DFT results

crystal & space group & method & calculated bandgap energy [eV] \\
\hline
BaGa(BO3)F2 & P-62c & r2SCAN meta-GGA & 6.02 \\
Cd3BeSe4 & I-42m & HSE06 hybrid DFT & 2.03 \\